{"formula": "reaction Ru(acac)2(CO)2* + O* → Ru(CH3C(O)CHC(CH2)O)(acac)(CO)2* + OH* on Ru(10-15)", "case": "acac: acetylacetonate", "xc": "RPBE//rev-vdW-DF2", "remark": "this method puts whole depositions too far uphill", "reaction energy (each species adsorbed separately) [eV]": -1.08}
{"formula": "reaction Ir(MeCp)(cod)* + O* → Ir(MeCp)* + cyclo[CH(O)CH2CH2CHCHCH2CH2CH]* on Ir(211)", "case": "cod: 1,5-cyclooctadiene", "xc": "RPBE//rev-vdW-DF2", "remark": "this method puts whole depositions too far uphill", "reaction energy (each species adsorbed separately) [eV]": -1.00}
{"formula": "the reaction HCl* + O* → OH* + Cl* on Si-terminated C49-TiSi2(021) (axes a < c < b)", "xc": "RPBE//rev-vdW-DF2", "remark": "not checked against measurements", "reaction energy (each species adsorbed separately) [eV]": -1.04}
{"formula": "stepped Si(001)-(2×1) with rebonded SB steps, H-terminated except at the reaction site", "case": "reaction Br* + H* → HBr(g) (recombinative desorption) at two neighbouring rebonded atoms at a step's foot (Si-Br and Si-H), slab model with a 4.73 nm² lateral cell", "xc": "RPBE//r²SCAN+rVV10", "remark": "not checked against measurements", "reaction energy (to the separated products) [eV]": 2.82, "reaction energy (to the adsorbed products, before desorption) [eV]": 2.76, "desorption energy of the gaseous product [eV]": 0.06}
{"formula": "Si(001)-(2×1) with all other surface sites capped by H", "case": "reaction Si2H6(g) → SiH3* + SiH3* (dissociative adsorption; SiH3 goes to the Si atom and SiH3 to the Sn atom) at the two atoms of one dimer (bare Si and bare Sn), slab model with a 2.36 nm² lateral cell", "xc": "r²SCAN+rVV10", "remark": "not checked against measurements; one fragment hasn't reached its own site; other bonds change too", "reaction energy (from the separated reactants to the product) [eV]": -0.52}
{"formula": "dissociation of adsorbed Ni(CH3C(O)CHC(CH2)O) into Ni* and CH3C(O)CHC(CH2)O* on Ni(111)", "xc": "r²SCAN+rVV10//rev-vdW-DF2", "remark": "this method puts whole depositions too far uphill", "reaction energy (each species adsorbed separately) [eV]": 0.60}
{"formula": "clean W(110) surface", "case": "reaction [C2H5O]* + MoCl5 → Cl* + [C2H5O]MoCl4* at a full inhibitor layer of ethanol (bound by EtOH → C2H5O* + ½ H2; 6.7 per nm²), less one molecule per cell,, 1.48 nm² of surface per supercell", "xc": "rev-vdW-DF2//r²SCAN+rVV10", "remark": "not checked against measurements; the reference layer relaxed to a lower form; the separated products may be too high", "reaction energy (from the separated reactants to the separated products) [eV]": -0.28}
{"formula": "2×1-reconstructed Si(001) with a single atomic layer of Ge at the surface, otherwise H-saturated", "case": "reaction Cl* + H* → HCl(g) (recombinative desorption) at the two atoms of one dimer (Ge-Cl and Ge-H), slab model with a 2.36 nm² lateral cell", "xc": "ωB97M-V//r²SCAN+rVV10", "remark": "not checked against measurements", "reaction energy (to the separated products) [eV]": 2.29, "reaction energy (to the adsorbed products, before desorption) [eV]": 1.95, "desorption energy of the gaseous product [eV]": 0.33}
{"formula": "iodine transfer from adsorbed SiBr2I to the Si-terminated (10-11) surface of hexagonal MoSi2 to form adsorbed SiBr2", "xc": "RPBE//rev-vdW-DF2", "remark": "not checked against measurements; the surface itself rearranges", "reaction energy (each species adsorbed separately) [eV]": -0.78}
{"formula": "dissociation of adsorbed MoO into adsorbed Mo and O on Mo(110) with 7.1 preadsorbed C atoms per nm²", "case": "slab area 1.12 × 10⁻¹⁴ cm² per cell", "xc": "RPBE//rev-vdW-DF2", "remark": "this method puts whole depositions too far uphill; the surface itself rearranges; the layer rearranges into a higher form than its reference, and a lower one may exist; the layer rearranges into a lower form than its reference; the layer has a lower arrangement that the search missed; the search may have missed a lower arrangement of the layer; may include a further rebuilding of the surface", "reaction energy (each species adsorbed separately) [eV]": -0.09}
{"formula": "a-Si2N2O", "case": "reaction Si-O + HF → Si-F + H-O of one molecule with one Si-O bond, mean of representative bonds, n = 3", "xc": "PBE0-D3(BJ) on r²SCAN+rVV10 geometries", "remark": "the same calculation in r2SCAN+rVV10 missed its lab check on reaction energies; a learned potential made the glass; at some sites the attacked bond doesn't fully break", "reaction energy (from the free gas and the empty glass, negative if favourable) [eV]": 1.21}
{"formula": "H atom transfer from adsorbed Si2H6 to the Si-terminated TaSi2(10-12) surface, leaving SiH3SiH2*", "xc": "optB88-vdW//rev-vdW-DF2", "remark": "not checked against measurements; an adsorbate has partly split", "reaction energy (each species adsorbed separately) [eV]": -0.29}
{"formula": "dissociation of adsorbed AlH3 into adsorbed AlH2 and H on the Al/Co-terminated CoAl(110) surface", "xc": "rev-vdW-DF2", "remark": "this method puts whole depositions too far uphill", "reaction energy (each species adsorbed separately) [eV]": -0.16}
{"formula": "a-Al2O3 (7.2 OH/nm²)", "case": "reaction O-H* + Ti(NMe2)4 → O-Ti(NMe2)3* + HNMe2 (Ti(NMe2)4 = tetrakis(dimethylamido)titanium), 1.11 nm² of surface per supercell", "xc": "ωB97M-V//r²SCAN+rVV10", "remark": "not checked against measurements; one patch of a glass that a learned potential made; other bonds change too; the gaseous product is hardly bound there; the slab has a lower form", "reaction energy (from the separated reactants to the adsorbed products) [eV]": -1.55}
{"formula": "reaction I2* → 2 I* on Al-terminated γ-TiAl(110)", "xc": "optB88-vdW//rev-vdW-DF2", "remark": "not checked against measurements", "reaction energy (each species adsorbed separately) [eV]": -1.67}
{"formula": "reaction of adsorbed Al(CH3CH(CH2)CH3)2 with adsorbed RhCl(PF3)2 to give adsorbed Al(CH3CH(CH2)CH3)2Cl and Rh(PF3)2 on the Al/Rh-terminated (110) surface of RhAl", "xc": "r²SCAN+rVV10//rev-vdW-DF2", "remark": "this method puts whole depositions too far uphill; an adsorbate has partly split", "reaction energy (each species adsorbed separately) [eV]": -0.85}